Calculated properties

Crystal; Symmetry; Theory; p-type doping limit above the G0W0 VBM [eV]; E_CBM(G0W0) − E_F at the n-type doping limit [eV]
AlSb; F-43m; r2SCAN for the defects, against the other code's G0W0 band edges; -0.11; -0.26